rhombohedral In₆AlP₇ (space group R3m), neutral fluorine interstitial, supercell size: 42 atoms by r²SCAN → calculated widest gap in the density of states around E_F 1.234 eV, calculated energy separation between the highest filled and lowest empty states 0.000 eV
HfPd14Ag (space group P4/mmm), neutral Pd vacancy (site 2 of 5), 32-atom cell, from the pure elements by HSE (remark: doubtful: it includes the strain energy of another functional's geometry) → defect formation enthalpy ΔH_f 1.17 eV
platinum, substitutional niobium, doped with 3.7% niobium by MS1 → average DOS within approximately ±0.4 eV of the Fermi level 1.229 states/eV per atom
hexagonal YH₂Cl (space group P6/mmm), (112̄0) facet, film thickness 11.4 Å by LDA → calculated smallest valence-to-conduction band gap at the same k-point 0.902 eV
monoclinic VTeI (space group P2₁/m) by PBEsol+SOC → calculated E_g 0.39 eV
tetragonal Ca₂RhPd₃Ge₄ (space group P4̄m2) by r²SCAN → lattice constant a 4.142 angstrom, lattice parameter c 10.71 angstrom
orthorhombic ordered Sc₀.₂Al₀.₈N (space group Immm) by GGA-PBEsol → V/N 8.9 A^3/atom
rhombohedral Pb₃Sn₂S₂Se₃ (space group R3m), (112̄0) facet, film thickness 6.3 Å by HSE (remark: doubtful: the cells may differ in a second way, such as a distortion that only some of them made, so their differences needn't come from the stated change) → conduction band minimum below the vacuum level 3.71 eV
rhombohedral NiAgF₂ (space group R3̄m), (112̄0) facet, film thickness 4.4 Å by HSE (remark: doubtful) → average DOS within approximately ±0.2 eV of the Fermi level 0.297 states/eV per atom, spin polarization near E_F -79.94 %
Ga2AlSb3 (space group P31m), Bi substituting for Sb (next to 4 Ga), 1 in 18 by HSE → calculated widest gap in the density of states around E_F 0.654 eV, calculated energy separation between the highest filled and lowest empty states 0.654 eV
tetragonal Ba₂CuSi₂O₇ (space group P4̄2₁m) by MACE-MPA-0 (machine-learned potential) → Hill shear modulus 35.83 GPa, isotropic Young's modulus in the Voigt–Reuss–Hill (VRH) scheme 93.17 GPa, elastic constant C11 134.4 GPa, elastic constant C12 63.91 GPa, elastic constant C13 50.36 GPa, elastic constant C33 108.8 GPa
Pt2Ni8Ga (space group C2/m), (110) surface, 3.5 Å film by HSE → E_vac − E_F 4.52 eV
monoclinic Li₂MgZrSe₂S₂ (space group P2/m) by GGA-PBEsol → m_h* (harmonic average over directions) 0.486 mₑ, Hill shear modulus 33.14 GPa, isotropic Young's modulus in the Voigt–Reuss–Hill (VRH) scheme 81.89 GPa, maximum phonon frequency at Γ (simulation cell) 365.4 cm^-1, E_mix (ref. Li₂MgZrSe₄ and Li₂MgZrS₄, both P2/m) 20.58 meV atom⁻¹, Voigt-Reuss-Hill Poisson ratio ν_VRH 0.235
tetragonal magnesium germanium nitride (space group I4̄2d), (110) facet, film thickness 5.0 Å by LDA → γ_surf 2.14 J/m^2
orthorhombic CrRu₂ (space group Pnma) by vdW-DF2 (remark: doubtful: it includes the strain energy of another functional's geometry) → E_form 0.20 eV per atom
zinc-blende ZnS (space group F-43m), Pt substituting for Zn, 1 in 16 by MS0 (remark: doubtful: it includes the strain energy of another functional's geometry) → substitution energy 3.59 eV
tetragonal LiCu₂SbSe₄ (space group I4̄2m), magnesium substituting for antimony, 1/4 substitution by HSE → substitution energy 0.62 eV
MnFe2Ni2 (space group R-3m), (0001) surface, 8.0 Å film by HISS (remark: doubtful: the cells may be in different spin or electronic states, so their differences needn't come from the stated change) → magnetic moment per atom 2.40 μB per atom
Ni6In2BiSb (space group P-6m2), neutral C interstitial, 30-atom cell by r²SCAN → greatest distance moved by any host atom 1.970 angstrom
LiNbO3-type ZnTiO3 (space group R3c), Cd substituting for Zn, 1 in 8 by r²SCAN+rVV10 → substitution energy 0.89 eV
hexagonal CaIrSn (space group P6̄2m), (101̄0) facet, film thickness 12.4 Å by GGA-PBEsol → γ_surf 1.20 J/m^2
tetragonal TiNb₂Ga₂ (space group P4/mbm) by GGA-PBEsol → V/N 16.3 A^3/atom
Pd3Pb2Te2 (space group Pmmn), Pt substituting for Pd (9-fold site), 1 in 12 by SCAN → average DOS within approximately ±0.4 eV of the Fermi level 0.306 states/eV per atom
monoclinic In₄Ga₂AlP₇ (space group Cm) by DD-r²SCANH → calculated widest gap in the density of states around E_F 2.140 eV, calculated energy separation between the highest filled and lowest empty states 2.140 eV